r²SCAN+rVV10 predicts that Hf(NEtMe)4 adsorbed on α-cristobalite SiO2(101) with 4.9 single silanols per nm² (coverage 0.61 per nm², intact) (remark: at best metastable, as a reacted form is lower in r2SCAN+rVV10) has a shortest hydrogen bond (O-H···N, from the surface's H to the acceptor) of 1.62 Å, a largest change in Hf-N bond length on adsorption of 0.104 Å and a largest change in C-N bond length on adsorption of 0.017 Å.